DFT results

Cs₇AsTe₂ (P6₃/mmc) / r2SCAN+rVV10 / net spin moment 0.00 μB per atom
CsBa₂Sr₄Ca₂H₅S₆ (I4/mmm) / r²SCAN / net spin moment 0.00 μB per atom
CsSc₃Zr₂N₆ (P3̄m1) / GGA-PBEsol / net spin moment 0.00 μB per atom
Ti₇Rh₁₀Ga₃ (P4/mmm) / r²SCAN / net spin moment 0.00 μB per atom
MgZrAl₂ (P4/mmm) / r²SCAN / net spin moment 0.00 μB per atom
MnPO4 (Cmcm) / r2SCAN+U (remark: the magnetic order is undecided) / net spin moment 0.67 μB per atom
BiSn₅Se₆ (P2₁/m) / optB86b-vdW / net spin moment 0.00 μB per atom
Cs₄Zn₃F₁₀ (Cmce) / r²SCAN / net spin moment 0.00 μB per atom